Q: What does r2SCAN+rVV10 give for MgCu2B2 (space group I4/mmm)?
A: The heat of formation is 0.1 eV atom⁻¹.

Task: estimate the LDA result for Ba2SrNBi (space group P4/mmm).
Answer: heat of formation -1.1 eV atom⁻¹